Calculated properties

We ran DFT (r2SCAN) on PtTa on a-HfO2 (remark: a learned potential made the glass; this method failed a lab check: effective work function on HfO₂) and found that its effective work function is 4.027 eV.
We ran r2SCAN with HSE06 band edges on crystalline W3Sc on a-HfSiO4, with 4.5 O/nm² at the interface (remark: a learned potential made the glass; doubtful) and found that its hole barrier is 4.548 eV.